{"formula": "orthorhombic Ag3Au3Pt2", "sg": "Fmmm", "xc": "SG4", "theoretical band gap E_g [eV]": 0.00}
{"formula": "orthorhombic AlAs2Ga3Sb2", "sg": "Pmm2", "xc": "evGW@r2SCAN", "theoretical band gap E_g [eV]": 0.98}
{"formula": "tetragonal ordered Mg0.5Zn0.5Se", "sg": "I-42d", "xc": "DD-RSH-CAM", "theoretical band gap E_g [eV]": 3.51}
{"formula": "rock salt barium monoxide", "sg": "Fm-3m", "case": "+3% [001]/[110] shear strain", "xc": "HSE06", "theoretical band gap E_g [eV]": 3.32, "measured": "unstrained BaO (NaCl structure, Fm-3m): band gap 3.98 eV (2 K, direct, at X)"}
{"formula": "MgCd5ZnTe7", "sg": "R3m", "xc": "HSE06", "theoretical band gap E_g [eV]": 1.67}
{"formula": "ScPd6Sb", "sg": "P4/mmm", "xc": "optB88-vdW", "theoretical band gap E_g [eV]": 0.00}
{"formula": "trigonal CaGa2In2", "sg": "P-3m1", "xc": "r²SCAN", "theoretical band gap E_g [eV]": 0.00}
{"formula": "MoSi2-type Al2Fe", "xc": "PBE0", "theoretical band gap E_g [eV]": 1.81}